First-principles data

Formula; Symmetry; Case; Functional; Remark; Result
layered hexagonal Al₀.₆₇Sc₀.₃₃N (layers constrained to be planar) co-doped with 8.33% Si on the cation sublattice and 8.33% C on the anion sublattice; -; fully relaxed, single Al₂₈Sc₁₆Si₄C₄N₄₄ SQS; HSE06 on r2SCAN+rVV10 geometries; not checked against measurements; energy relative to the wurtzite phase 139.7 meV per formula unit
a-InGaZnO (In:Ga:Zn = 3:2:1); -; "O atom (neighbours Ga at 1.82 Å (which has 4 O), Zn at 1.95 Å (4 O), In at 2.10 Å (6 O); 3.83 Å from the defect) at an O vacancy holding one H (charge -1; as H on metal; the missing O was bonded to 1 In and 2 Ga; nearest metals Ga at 1.8 Å, In at 2.4 Å, Ga at 2.8 Å, In at 3.4 Å and Ga at 3.5 Å)"; HSE06 on r2SCAN geometries; "such values missed their lab check; a learned potential made the glass; it may ionize in a larger cell; metals trap two of the electrons, and in HSE06 such forms are almost never as stable as charge +1"; "quadrupole coupling C_Q of ¹⁷O 4.65 MHz; field-gradient asymmetry η 0.54"
hydroxylated hexagonal La₂O₃(0001) (10.0 OH/nm²); -; "O atom (in C4H13N2OTi; bonded to H and Ti; accepting an H bond from O) of the adsorbed product of the step O-Ti(NMe2)3* + H2O → O-Ti(NMe2)2(OH)* + HNMe2 (earlier: Ti(NMe2)4 binds at O-H and loses NMe2 as HNMe2), adsorbed at a surface density of 0.83 × 10¹⁴ per cm²"; HSE06 ΔSCF on r2SCAN+rVV10 geometries; "its lab check passed, but had no case like this; one of several forms of this termination; the surface is metastable, as it has a lower form; the product may have lower forms; a little less sure, as it converged slowly"; core-level O 1s binding energy (from the vacuum level of the adsorbate-free surface, calibrated to one measured line) 534.89 eV
otherwise H-passivated (110) surface of Si; -; band of the Si-H stretch of SiH bonded to three Si (one mode per cell) beside the reacting site before the step SbH3(g) → SbH2* + H* (at two bonded surface atoms (bare Si and bare Si)), cell area 1.3 nm²; r2SCAN+rVV10; -; "mean length of the stretching bonds 1.493 Å; Cartesian force constant between the bond's two atoms (along the bond) 16.0 eV/Å²"
V_Ga(H)_3 defect near the interface of an Al₂SiO₅ overlayer on GaN(0001); -; d = 3.5 Å into GaN, interface 1: Ga-polar GaN(0001)/Al₂SiO₅; HSE06; "one site in one model; this method missed its lab check"; isotropic N-14 hyperfine coupling of the atom with the most spin (charge state +1) 29.4 MHz
ZrSi2; Cmcm; Cr migration by the vacancy mechanism, on Zr's site, paired with a vacancy of Zr, axes c < a < b; r2SCAN; "not checked against measurements; an upper bound; activation energies built on it missed their lab check"; "migration barrier (along [100]) 4.05 eV; upper bound on the migration barrier (within the (010) plane) 4.15 eV; upper bound on the migration barrier (in all three dimensions) 5.27 eV; top of the highest hop in which the guest moves (above the lowest guest-vacancy pair) 2.95 eV"
GaN with SiO₂ films on its polar faces; -; "O atom (bonded to 2 Si at 1.60 to 1.64 Å with an angle of 156°; 2.4 Å from the defect's centre; 1.5 Å into the amorphous SiO2 from the interface at the N face (000-1) of GaN) at interstitial H (charge +1; 0.1 Å into the amorphous SiO2 from the interface at the N face (000-1) of GaN) in a stack"; HSE06; one small model of the interface; intrinsic-atomic-orbital (IAO) charge of O (ground state) -0.90 e
4H-SiC; -; S_{C}–Cᵢ pair, at the k site of the C sublattice, magnetization 1 μB (charge state +3) and 0 μB (charge state +2), metastable geometry in charge state +2; DD-r2SCAN; the pair isn't bound at some charges; "mass-weighted displacement ΔQ between the charge states (+3/+2) 2.14 amu^½ Å; largest displacement of an atom between the charge states (+3/+2) 0.47 Å"
Al(CH3CH(CH2)CH3)(iPr-amd) adsorbed on Al/Cu-terminated θ-CuAl2(101); -; iPr-amd: N,N'-diisopropylacetamidinate; rev-vdW-DF2; -; longest C-N bond length within the adsorbate 1.51 Å
bare CoSi2(111), ending in a Si-Co-Si trilayer; -; O atom (bonded to C and Ti) of intact adsorbed Ti(OMe)4, coverage 0.91 per nm²; RPBE ΔSCF on r2SCAN+rVV10 geometries; "its lab check passed, but had no case like this; the hole is probably overscreened in this small cell"; core-level O 1s binding energy (from the Fermi level, calibrated to one measured line) 531.52 eV
fluorinated monoclinic HfO2(001), with 7.6 bridging F per nm²; -; "surface Hf atom (bonded to 4 O and 2 F, and to N of the adsorbate; 0.9 Å below the adsorbate-free surface's top heavy atom; one of 2 alike) beside intact adsorbed HfCp(NMe2)3, coverage 0.95 per nm²"; HSE06 ΔSCF on r2SCAN+rVV10 geometries; "its lab check passed, but had no case like this; one of several forms of this termination; the surface is metastable, as it has a lower form; less sure for a transition metal in a compound"; core-level Hf 4f7/2 binding-energy shift (relative to the substrate's own line) -0.02 eV
an adatom of Au on free-standing monolayer MoSi2N4; -; -; rev-vdW-DF2; not checked against measurements; formation energy when neutral (from fcc Au) 2.94 eV